Simulation summary

[HSE06] Au5ScY4(110) surface (P4/mmm), 7.4 Å film (remark: doubtful: it includes the strain energy of another functional's geometry): γ_surf = 1.10 J m-2
[OFR2] Ga2GeSe(110) surface (I-42d), 10.1 Å film (remark: doubtful: it includes the strain energy of another functional's geometry): γ_surf = 0.65 J m-2
[r2SCAN] V4SiSe8(001) surface (F-43m), 5.0 Å film (remark: doubtful: the cells may be in different spin or electronic states, so their differences needn't come from the stated change): γ_surf = 0.13 J m-2
[HSE06] SnTiS4(010) surface (P21/c), 9.2 Å film (remark: doubtful: it includes the strain energy of another functional's geometry): γ_surf = -0.41 J m-2
[HSE06] Sc4CN(010) surface (C2/m), 9.7 Å film (remark: doubtful: it includes the strain energy of another functional's geometry): γ_surf = 1.98 J m-2
[HSE12] Ag4TiSc(101) surface (P4/mmm), 12.8 Å film (remark: doubtful: it includes the strain energy of another functional's geometry): γ_surf = 1.42 J m-2
[r2SCAN+SOC] Mg2La3Au3Sn (Amm2), (010) surface, 13.1 Å film (remark: doubtful: it includes the strain energy of another functional's geometry): γ_surf = 1.18 J m-2
[HISS] GaPd2Pt3(010) surface (C2/m), 12.5 Å film (remark: doubtful: it includes the strain energy of another functional's geometry): γ_surf = 1.82 J m-2
[PBEsol] AlCoLa(010) surface (C2/m), 8.9 Å film: γ_surf = 1.44 J m-2
[r2SCAN+rVV10] MoGaO3 (C2/c), (110) surface, 13.4 Å film (remark: not the ground state; doubtful: it includes the strain energy of another functional's geometry): γ_surf = 1.21 J m-2
[r2SCAN+rVV10] orthorhombic Pt3Si(100) surface, 5.5 Å film (remark: doubtful: it includes the strain energy of another functional's geometry): γ_surf = 2.14 J m-2
[r2SCAN+SOC] Pd6Ge2Sb (P-62m), (10-10) surface, 6.2 Å film (remark: doubtful: it includes the strain energy of another functional's geometry): γ_surf = 1.39 J m-2
[r2SCAN+D3(BJ)-ATM] NbBiO4(010) surface (C2/c), 16.8 Å film: γ_surf = 1.04 J m-2
[r2SCAN+SOC] La3NPSb (P21/m), (001) surface, 9.2 Å film (remark: doubtful: it includes the strain energy of another functional's geometry): γ_surf = 0.65 J m-2
[PBEsol] MgLaSn (P4/nmm), (100) surface, 9.2 Å film: γ_surf = 1.03 J m-2
[r2SCAN] Pd6Ca2Sb3(10-10) surface (P-62m), 6.6 Å film: γ_surf = 0.87 J m-2
[r2SCAN] Ga3Mn(100) surface (P42/mnm), 6.2 Å film (remark: doubtful): γ_surf = 1.25 J m-2
[PET-OMAD-S (machine-learned potential)] BiSc3Te2(110) surface (I4/mmm), 11.7 Å film: γ_surf = 0.40 J m-2
[r2SCAN] WNb2ZrN4(11-20) surface (P3m1), 5.9 Å film: γ_surf = 2.31 J m-2
[HSE06] PdNb2Si2(100) surface (P4/mbm), 9.6 Å film (remark: doubtful: it includes the strain energy of another functional's geometry): γ_surf = 2.55 J m-2
[PBEsol] Ca4Zn3In (I4/mmm), (100) surface, 13.0 Å film: γ_surf = 0.77 J m-2
[MACE-MPA-0 (machine-learned potential)] Au2Ho(001) surface (I4/mmm), 4.5 Å film: γ_surf = 0.90 J m-2
[HISS] SrGeF6(110) surface (Fm-3m), 14.9 Å film (remark: doubtful: it includes the strain energy of another functional's geometry): γ_surf = 0.57 J m-2
[PBEsol] Zn4La(100) surface (Cmcm), 6.2 Å film: γ_surf = 1.17 J m-2